Calculated properties

[TASK on r2SCAN geometries] InAlP₂ (P-4m2) doped with beryllium to 3.4×10²⁰ cm⁻³ (3.12% of the aluminum sites), ordered alloy, periodic dopants in charge state q = 0, undoped lattice parameters from r2SCAN, w/o SOC (remark: not checked against measurements): depth of E_F below the valence-band edge for rigid undoped-host bands with the same hole count = 0.155 eV, g(E_F) of the undoped host in the rigid-band model at equal hole concentration = 4.1e+21 per eV per cm³
[r2SCAN ΔSCF on r2SCAN+rVV10 geometries] bare Co(0001), Ru atom (bonded to 8 C, and to 3 Co of the surface) of intact adsorbed (benzene)(1,3-cyclohexadiene)ruthenium, coverage 1.19 per nm² (remark: not checked against measurements; partly dissociated, with a bond stretched by over 18%; less sure for a transition metal in a compound): core-level Ru 3d5/2 binding-energy shift (relative to Ru bonded to 10 C in gaseous Ru(C6H6)(chd), after adding the adsorbate-free surface's work function) = -0.49 eV, initial-state part of the Ru 3d5/2 shift (relative to Ru bonded to 10 C in gaseous Ru(C6H6)(chd), after adding the adsorbate-free surface's work function) = 1.97 eV, final-state (screening) part of the Ru 3d5/2 shift (relative to Ru bonded to 10 C in gaseous Ru(C6H6)(chd), after adding the adsorbate-free surface's work function) = -2.46 eV
[r2SCAN-D4/SMD//B3LYP-D4 with no outer waters and a literature proton hydration energy] formation of neutral [Fe(C₂H₃O₂)(OH)(H₂O)₄] and H⁺ from the [Fe(C₂H₃O₂)(H₂O)₅]⁺ cation in water, ligand, in any protonation state: acetate (remark: the same calculation in ωB97M-V/SMD missed its lab check; the method's mean absolute error on like measurements is 4.0 log units): pKa value at 25 °C = 9.6
[r2SCAN on HSE06 geometries] h-BN, nearest-neighbor Hᵢ–B_N pair, at the measured lattice, charge 0, spin 1/2, about Cs symmetry, nucleus: B with 2 N at 1.43 to 1.44 Å and 1 B at 1.59 Å, 1.59 Å from the atom with the most spin, mean of 2 alike (remark: in a test radical the isotropic part was over 25% off the all-electron value): a_iso(¹¹B) = -16.3 MHz, b(¹¹B) (A∥ = a + 2b) = 3.80 MHz
[optB88-vdW//rev-vdW-DF2] the reaction RuO4* → RuO3* + O* on Ru/Si-terminated CsCl-type RuSi(110) precovered with 6.2 Cl per nm², 0.97 nm² cell (remark: the same calculation in rev-vdW-DF2 missed its lab check on clean surfaces' barriers; the surface itself rearranges; the layer rearranges into a higher form than its reference, and a lower one may exist; the saddle has no imaginary mode on a rigid slab; the search may have missed a lower arrangement of the layer): energy barrier for the surface reaction from the adsorbed initial state = 0.05 eV
[HSE06 ΔSCF on r2SCAN geometries] monoclinic HfO₂ in P2₁/c, #14, nearest-neighbor Mg_Hf–In_Hf pair, charge -1, atom: In with 6 O at 2.09 to 2.32 Å, part of the defect (remark: such values missed their lab check, which had only other elements): In 3d XPS chemical shift vs. In on the Hf site (q = -1) = 0.29 eV
[PBE0-D3(BJ) on r2SCAN+rVV10 geometries] As₂Se₃ (amorphous), reaction Se-Se + HCl → Se-Cl + H-Se of one molecule with one Se-Se bond, at the bond site of the lowest-energy saddle point identified (remark: barely checked against measurements; a learned potential made the glass; probably about 0.2 eV too low, to judge by coupled cluster on molecules): activation energy relative to the molecule's lowest-energy state next to the bond = 0.67 eV
[rev-vdW-DF2] hydroxylated α-cristobalite SiO₂(101) (single silanols, 4.9 OH/nm²), band of the O-H stretch of hydrogen-bonded OH bonded to Si (the lower in wavenumber of 2 such; one mode per cell) at the reacting site after the step O-H* + SiMe3(OMe) → O-SiMe2(OMe)* + CH4, A_cell = 1.6 nm² (remark: such values missed their lab check in r2SCAN+rVV10; the product may have lower forms): ω_harm = 3286 cm^-1
[RPBE on r2SCAN geometries] HfB₂ in P6/mmm, #191, diffusion of interstitial silver (remark: not checked against measurements; a lower path may be missing): migration energy in the (001) plane = 3.99 eV, upper bound on the 3D migration barrier = 4.19 eV, interstitial migration energy E_m along a path that never takes a substitutional site = 0.18 eV
[ωB97M-V//ωB97X-D3(BJ)] gas-phase dissociative ionization e⁻ + Mg(EtCp)F → MgF⁺ + EtCp + 2 e⁻ (remark: not checked against measurements): E_th (thermochemical, 0 K) = 11.25 eV
[r2SCAN+rVV10] Zr₂Al₂O₇ (amorphous), reaction Zr-O + HCl → Zr-Cl + H-O of one molecule with one Zr-O bond, scissile Zr–O bond of 2.17 Å, picked for low TS and product energy, attacked Zr bound to 7 O, leaving O bound to 1 Al and 2 Zr at angles of 99° and 138° to the bond (remark: a learned potential made the glass; other bonds change too; the molecule falls apart with no barrier; the attacked bond doesn't fully break): zero-point energy correction to the reaction energy (relative to the free gas and the empty glass) = 0.17 eV
[harmonic transition-state theory on r2SCAN+rVV10//rev-vdW-DF2] reaction Ni(dmap)2* → Ni(CH3N(CH3)CHCH(CH3)O)(dmap)* + H* on Ni/Si-terminated NiSi(111) precovered with 3.9 CH3 per nm², 1.54 nm² cell, dmap: 1-dimethylamino-2-propoxide (remark: the same calculation in rev-vdW-DF2 missed its lab check on clean surfaces' barriers; the layer rearranges into a higher form than its reference, and a lower one may exist; may be too fast, as any rise to the separated fragments isn't counted): log10 of the reactive sticking probability at 300 °C, assuming no blocking by the layer = 0.0
[DFT (r2SCAN)] amorphous InGaO_x (In/Ga = 1/5), Ga atom (bonded to 5 O at 1.89 to 2.29 Å), non-defective cell, melt-quench realization 8 (remark: such values missed their lab check; a learned potential made the glass): ⁷¹Ga QCC (C_Q) = -14.5 MHz, asymmetry η_Q of the quadrupole coupling tensor = 0.31
[PBEsol on r2SCAN geometries] NbC in Fm-3m, Ti migration by the vacancy mechanism, on Nb's site, paired with a vacancy of Nb (remark: not checked against measurements; the ideal crystal is unstable in this method): E_b(solute–vacancy), with E_b > 0 for attraction = -0.06 eV
[DD-PBE0 + transition-state theory with r2SCAN prefactors] Cl on O's site in amorphous In-Zn oxide (In:Zn = 1:5), mean over sites (remark: a learned potential made the glass; not checked against measurements; a lower hop is often missed; one hop doesn't show how mobile it is): log10 of the lowest-barrier hop rate per second, charge +1, Cl moving to another site, at 100 °C = -3.9, log10 of the lowest-barrier hop rate per second, charge +1, Cl moving to another site, at 250 °C = 0.9, log10 of the lowest-barrier hop rate per second, charge +1, Cl moving to another site, at 400 °C = 3.5
[DFT (r2SCAN)] diffusion of the pair of substitutional Nb and a vacancy on Al sites along the Σ3 (112)[1-10] symmetric tilt grain boundary in CsCl-type IrAl (remark: not checked against measurements): segregation energy of the defect from the IrAl lattice interior (negative = trapped at the boundary) = -0.50 eV